Crystal & Space group & Case & Method & Result \\
\hline
CdPb2Te3 & P-3m1 & - & SevenNet-l3i5 (machine-learned potential) & VRH shear modulus G 15.02 GPa; aggregate Young's modulus Y (VRH) 40.13 GPa; elastic tensor component C$_{11}$ 59.16 GPa; elastic tensor component C$_{12}$ 32.06 GPa; elastic tensor component C$_{13}$ 31.14 GPa; elastic tensor component C$_{33}$ 58.56 GPa \\
strontium hafnate & Imma & +0.5% strain applied along the [100] axis & PBEsol & lowest optical phonon frequency at Γ (imaginary shown as negative) 68.43 1/cm; orientationally averaged electronic relative permittivity ε$_r$,∞ 4.434; directionally averaged long-wavelength refractive index 2.106 \\
Cd$_4$O$_4$PY & P4/mmm & - & LDA & elastic tensor component C$_{33}$ 167.1 GPa; elastic tensor component C$_{44}$ 30.88 GPa \\
SiWO5 & I4mm & - & HSE06@PBE & calculated band gap 3.50 eV \\